Compound  Space group  System  Method  Remark  Surface energy [J/m2]  experimental value
wurtzite magnesia(10-10) slab  -  11.4 Å thick  GGA-PBE  doubtful: it includes the strain energy of another functional's geometry  1.4  MgO (phase not stated): surface energy 1.2 J/m² (single crystal, 77 K, approximate mean effective surface energy to initiate cleavage, pre-cracked and tested at -196 C, double-cantilever beam cleavage)
rock-salt potassium hydride(001) slab  -  16.8 Å thick  optB88-vdW  -  0.3  -
hafnon (hafnium orthosilicate)  -  (110)-oriented surface, 9.3 Å thick  GGA-PBE  doubtful: it includes the strain energy of another functional's geometry  1.2  -
beta-lithium aluminide(110) slab  -  9.0 Å thick  GGA-PBE  -  0.7  -
ordered Hf₀.₇₅Zr₀.₂₅N(100) slab  Imm2, no. 44  6.3 Å thick  GGA-PBE  -  2.4  -
ordered Ga₀.₅Al₀.₅As(100) slab  Pmn2₁, no. 31  8.0 Å thick  GGA-PBEsol  -  0.7  -
purple plague (AuAl₂)  Fm-3m, no. 225  (111)-oriented surface, 6.9 Å thick  GGA-PBEsol  -  1.2  -
In2Al3P5  Imm2  (100) surface, 8.0 Å film  MACE-MPA-0 (machine-learned potential)  -  0.7  -
Ag₃Mg(100) slab  I4/mmm, no. 139  10.2 Å thick  PET-OMAD-S (machine-learned potential)  -  1.1  -
NbRu2Al  Fm-3m  (110) surface, 4.3 Å film  r²SCAN  doubtful: it includes the strain energy of another functional's geometry  2.6  -
GeO₄Ti(010) slab  Cmmm, no. 65  12.9 Å thick  rigid-ion Morse (force field)  -  1.7  -
wurtzite aluminium phosphide(10-10) slab  P6₃mc, no. 186  13.4 Å thick  GGA-PBEsol  doubtful: it includes the strain energy of another functional's geometry  0.9  -
NaCl-type barium monoselenide(110) slab  -  14.1 Å thick  SevenNet-l3i5 (machine-learned potential)  -  0.5  -
CaO₂Pb(100) slab  Pmma, no. 51  9.8 Å thick  LAK  doubtful: it includes the strain energy of another functional's geometry  0.4  -
ordered In₀.₂₅Ga₀.₅Al₀.₂₅P(010) slab  Cm, no. 8  5.9 Å thick  PET-MAD-S 1.6 (machine-learned potential)  -  0.8  -
rock-salt YN  Fm-3m  (110) surface, 8.7 Å film  SCAN  doubtful: it includes the strain energy of another functional's geometry  2.5  -
Al₂CuTi(100) slab  Imm2, no. 44  6.8 Å thick  PET-OMat-S (machine-learned potential)  -  1.5  -
PdSe2  Pa-3  (100) surface, 12.4 Å film  PET-OMat-S (machine-learned potential)  -  0.2  -
GaAlO3  R-3  (10-11) surface, 16.1 Å film  GGA-PBEsol  -  2.0  -
AlTaO4  I41md  (110) surface, 9.2 Å film  LDA  doubtful: it includes the strain energy of another functional's geometry  1.5  -
Li₂Pt(11-20) slab  P6/mmm, no. 191  10.4 Å thick  GGA-PBEsol  -  1.0  -
ordered Mg₀.₄Cd₀.₂Zn₀.₄S(11-20) slab  R3m, no. 160  3.9 Å thick  PET-OMat-S (machine-learned potential)  -  0.3  -
ordered Zr₀.₅Ti₀.₅O₂(100) slab  C2/m, no. 12  5.1 Å thick  revPBE  doubtful: it includes the strain energy of another functional's geometry  0.9  -
AuCu₂(11-20) slab  P-3m1, no. 164  4.1 Å thick  LDA  -  1.7  -
nickel monosulfide(110) slab  Fm-3m, no. 225  13.2 Å thick  LDA  doubtful: it includes the strain energy of another functional's geometry  1.1  -
B1 lithium chloride(110) slab  -  9.1 Å thick  PBE+D3(BJ)  doubtful: it includes the strain energy of another functional's geometry  0.5  -
t-zirconium oxide(100) slab  -  9.1 Å thick  WC  doubtful: it includes the strain energy of another functional's geometry  1.6  ZrO2 (tetragonal, P42/nmc): mean surface energy 0.9 J/m² (powder, nanostructure, surface enthalpy, nanocrystalline, area from XRD crystallite size, oxide melt solution calorimetry)
Ni  Fm-3m  (311) surface, 14.5 Å film  PET-OMat-S (machine-learned potential)  -  2.5  Ni (Fm-3m): mean surface energy 1.9 J/m²
AsClFe(010) slab  Pmn2₁, no. 31  17.2 Å thick  GGA-PBEsol  doubtful  1.8  -
Pd  Fm-3m  (001) surface, 5.9 Å film  r2SCAN+SOC  -  1.7  Pd (fcc, Fm-3m): mean surface energy 2.1 J/m²
L10 PdPt(110) slab  -  5.8 Å thick  GGA-PBEsol  -  2.1  -
MgCdZn2S4  P3m1  (11-20) surface, 7.8 Å film  PBE+D3(BJ)  doubtful: it includes the strain energy of another functional's geometry  0.7  -